We ran rev-vdW-DF2 on Al(CH3)ClF/RhAl(110) with mixed Al/Rh termination (remark: some starts fell apart, so it may be short-lived) and found that its shortest bond from adsorbate Al to surface Rh is 2.48 Å, its shortest bond from adsorbate Al to surface Al is 2.85 Å, its shortest bond from adsorbate Cl to surface Rh is 2.56 Å, its shortest bond from adsorbate F to surface Al is 1.89 Å, its Al-C bond length within the adsorbate is 1.95 Å and its C-H bond length within the adsorbate is 1.10 Å. We ran rev-vdW-DF2 on Al(CH3)3 adsorbed on the Rh(111) surface precovered with 6.0 × 10^14 Cl atoms/cm² (surface cell area 1.01 nm²) (remark: the layer rearranges into a higher form than its reference, and a lower one may exist) and found that its shortest bond from adsorbate Al to surface Rh is 2.45 Å, its shortest bond from adsorbate C to surface Rh is 2.17 Å, its longest Al-C bond length within the adsorbate is 2.23 Å and its Al-H bond length within the adsorbate is 2.01 Å.